Calculations on C26H38N2 [P-1] with r2SCAN+rVV10 shifted to the HSE06 gap yield an energy at which direct absorption first reaches 1 per micrometre of 5.04 eV, a computed excess of the optical onset over the energy gap of 0.04 eV, an energy at which direct absorption first reaches 10 per micrometre of 5.67 eV, an α_dir(589 nm) of 0.00 per μm and a photovoltaic efficiency limit of a 0.5 μm film from direct optical transitions of 0.0 %.
Calculations on Ce3CmZr4O14 [R-3m] with r2SCAN+U yield a volume of 14 Å³ per atom.